Formula, Space group, Case, Method, Remark, Energy difference ΔE with respect to the C2/m arrangement having 0% dissimilar-atom pairs [meV/atom]
monoclinic TaNbO5, C2/m, "C2/m-ordered, unlike-pair fraction 100%", DFT-LDA, doubtful: it includes the strain energy of another functional's geometry, 0.582